Calculated properties

Co adatom on free-standing monolayer h-BN / HSE (remark: such values missed their lab check) / transition level above valence band (+1/0): 1.92 eV / transition level relative to the vacuum level (+1/0): -4.64 eV / transition level above valence band (0/-1): 4.92 eV / transition level relative to the vacuum level (0/-1): -1.65 eV